Simulation summary

r2SCAN+rVV10 gives Bi2 S6 Sn3 in C2/m an elastic stiffness C46 of -0.3 GPa.
r2SCAN meta-GGA gives Ni2 Ti2 Zn1 in P4/mbm an elastic stiffness C11 of 227 GPa, an elastic stiffness C12 of 131 GPa, an elastic stiffness C13 of 118 GPa, an elastic stiffness C33 of 219 GPa, an elastic stiffness C44 of 61.9 GPa and an elastic stiffness C66 of 84.7 GPa.
r2SCAN meta-GGA gives Ba2 Cu2 S5 Zr1 in C2/m an elastic stiffness C46 of 6.2 GPa.
r2SCAN meta-GGA predicts that Mn1 Ni1 P2 Zr4 in Pm has an elastic stiffness C11 of 269 GPa, an elastic stiffness C12 of 90.0 GPa, an elastic stiffness C13 of 82.7 GPa, an elastic stiffness C22 of 245 GPa, an elastic stiffness C23 of 104 GPa and an elastic stiffness C33 of 216 GPa.
r2SCAN+rVV10 gives As4 Ba2 Ga2 Mg1 in C2/m an elastic stiffness C46 of 8.3 GPa.
r2SCAN+rVV10 gives C7H3Cl2NO4 in P-1 an elastic stiffness C45 of -5.8 GPa, an elastic stiffness C46 of -2.3 GPa and an elastic stiffness C56 of 2.1 GPa.
r2SCAN+U predicts that βI-lithium cobalt orthosilicate has an elastic stiffness C11 of 178 GPa, an elastic stiffness C12 of 76.1 GPa, an elastic stiffness C13 of 60.4 GPa, an elastic stiffness C22 of 144 GPa, an elastic stiffness C23 of 58.8 GPa and an elastic stiffness C33 of 162 GPa.
r2SCAN+rVV10 predicts that Ag1 Cd2 In1 S4 in Cm has an elastic stiffness C44 of 13.6 GPa, an elastic stiffness C55 of 15.8 GPa, an elastic stiffness C66 of 12.8 GPa, an elastic stiffness C15 of 7.4 GPa, an elastic stiffness C25 of -0.3 GPa and an elastic stiffness C35 of 1.4 GPa.
r2SCAN meta-GGA gives Sc4CoRu3 in I4/mmm an elastic stiffness C11 of 208 GPa, an elastic stiffness C12 of 114 GPa, an elastic stiffness C13 of 77.1 GPa, an elastic stiffness C33 of 229 GPa, an elastic stiffness C44 of 47.9 GPa and an elastic stiffness C66 of 83.9 GPa.
r2SCAN+rVV10 gives C<sub>15</sub>H<sub>11</sub>ClO in P-1 an elastic stiffness C44 of 5.3 GPa, an elastic stiffness C55 of 8.4 GPa, an elastic stiffness C66 of 4.8 GPa, an elastic stiffness C14 of -1.5 GPa, an elastic stiffness C15 of -0.6 GPa and an elastic stiffness C16 of -0.5 GPa.
r2SCAN+U+rVV10 predicts that CsTiCl3 in C2/m has an elastic stiffness C46 of 0.0 GPa.
r2SCAN meta-GGA predicts that C3 Sc3 V1 in Cmcm has an elastic stiffness C11 of 272 GPa, an elastic stiffness C12 of 125 GPa, an elastic stiffness C13 of 78.2 GPa, an elastic stiffness C22 of 185 GPa, an elastic stiffness C23 of 63.5 GPa and an elastic stiffness C33 of 304 GPa.